compound	symmetry	system	method	result
SnC₃Si₁₂	P3m1, #156	-	GFN1-xTB (tight binding)	volume per atom 18 Å³ per atom
WNbTe₄	-	sheet	r2SCAN meta-GGA	work function Φ 5.1 eV
fluorite-type Al₂Cu	-	Zn-on-Cu substitution, 1 in 8	GGA-PBEsol	substitution energy 0.7 eV
GaB₄N₃P₂	R3m, #160	Pb-on-Ga substitution, 1 in 4	GGA-PBEsol	a 2.978 Å; c 37.41 Å; mean dopant–neighbour distance over the 3 closest atoms 2.141 Å; relative change in volume per atom 3.059 %